Calculations on the (110) surface of rock-salt TiN [Fm-3m] (10.5 Å film) with PBE yield a density of states within about 0.2 eV of the Fermi level of 0.476 states/eV per atom.